DFT results

- layered perovskite O4Sr2Ti: r²SCAN lattice constant a 3.889 Å, lattice constant c 12.59 Å, density 5.011 g/cm³, mean distance to the nearest neighbour 2.109 Å, shortest distance from Ti to its first shell of neighbours 1.944 Å, longest distance from Ti to its first shell of neighbours 1.987 Å [observed: a = 3.884, c = 12.6 Å (K2MgF4 type), density = 4.7 g/cm³]
- wurtzite GaSb, ε_biax = +1% in the (10-10) plane: GGA-PBEsol lowest optical phonon at the zone centre (negative if imaginary) 40.08 cm⁻¹
- orthorhombic MnTe (Cmcm), under biaxial strain of +4.5% in the (001) plane, other dimensions fixed: GGA-PBEsol net moment 0.00 μB per atom
- orthorhombic N2SZr2 (Immm): revPBE energy of formation -1.71 eV per atom